Compound; Symmetry; Method; Mn²⁺ luminescence energy from r2SCAN+U [eV]
olivine-type CaYGaO4; Pnma; r²SCAN+U, scaled to measurement; 1.78